First-principles data

At the DFT-PBEsol level, B1 HfC (+3% (111) biaxial strain, out-of-plane dimension fixed) (remark: without LO-TO splitting) shows a highest zone-center phonon frequency of 401 cm⁻¹. At the DFT-r2SCAN level, In2Al3As5 (I-4m2) shows a formation energy of -0.52 eV per atom. At the PET-OMat-S (machine-learned potential) level, KAlC2O6 (R-3) (remark: without LO-TO splitting) shows a highest zone-center phonon frequency of 1410 cm⁻¹. According to DFT (LDA), HfScZn2 (Fm-3m) (remark: without LO-TO splitting) has a highest zone-center phonon frequency of 235 cm⁻¹. According to DFT-PBEsol, Mg2CuGaS4 (I-42m) (remark: without LO-TO splitting) has a highest zone-center phonon frequency of 373 cm⁻¹. At the DFT-HSE06 level, NbVO5 (Ama2) (remark: doubtful) shows a hole mass (harmonic mean over directions) of 3.007 m_e. At the DFT-HSE06 level, Pt5Ni (P4/mmm) shows a theoretical band gap of 0.00 eV. According to HISS, BaCdCu2O4 (Cmmm) has a density of states within about 0.4 eV of the Fermi level of 0.301 states/eV per atom and a highest zone-centre vibration of the computed cell of 596.9 cm⁻¹. According to PET-MAD-S 1.6 (machine-learned potential), Cd2SnGeAs4 (I-42m) has a formation energy of -0.14 eV per atom. According to PET-OMAD-S (machine-learned potential), B6As5N (P31m) has a shear modulus (Hill average) of 136.3 GPa, a Young's modulus (Hill average) of 318.5 GPa, a highest zone-centre vibration of the computed cell of 821.3 cm⁻¹, an energy of mixing from BN and BAs in the P63mc structure of 187.2 meV/atom, a Poisson's ratio (Hill average) of 0.168 and a longitudinal speed of sound in a polycrystal of 8.105 km/s. According to r²SCAN+D3(BJ), Hf2SiPTe2 (P-4m2) has a volume of 22.0 Å³ per atom. According to DFT-r2SCAN, BaScCuS3 (Cmcm) (remark: without LO-TO splitting) has a highest zone-center phonon frequency of 316 cm⁻¹. At the DFT (LDA) level, MgAl2SnO6 (R3) shows a hole mass (harmonic mean over directions) of 1.760 m_e. At the PBEsol+DMFT level, MoAl3 (Fmmm) shows a largest lasting moment of a d shell in the paramagnet of 0.418 μB, a largest instantaneous moment of a d shell of 1.755 μB and a mass enhancement of the quasiparticles of 1.319. At the MS1 level, thortveitite-type Sc2Ge2O7 (C2/m) (biaxial ε_∥ = +0.75%, (100) plane) shows an energy relative to the unstrained cell of 0.659 meV/atom and a mean in-plane stress, positive in tension of 1.815 GPa. According to DFT-PBEsol, Au3TeSe3Br (R3m) (remark: doubtful: it relaxed to a cell whose proportions differ from the given one's by over 8%) has a hole mass (harmonic mean over directions) of 0.986 m_e and a highest zone-centre vibration of the computed cell of 213.3 cm⁻¹.